We ran rMS-RPBEl on Ba₂SrMnO₆ (space group Fm3̄m, No. 225) and found that its DOS near EF (about ±0.2 eV) is 0.935 states/eV per atom, its spin polarization near EF is 97.97 % and its largest single-site spin moment (m_max) is 2.071 μ_B.